Computed values

Compound & Symmetry & Theory & Wavenumber of the most intense infrared band [cm^-1] & Intensity of the strongest IR band [km/mol] & Total IR intensity [km/mol] & Highest polar longitudinal optical phonon frequency [cm^-1] \\
\hline
CuC$_6$N$_2$H$_4$SCl & Ima2 & r²SCAN+rVV10 and r²SCAN & 1349 & 167 & 1040 & 3203 \\
ScGeSbO$_6$ & P4$_2$nm & DFT (r2SCAN) & 442 & 2879 & 8481 & 785 \\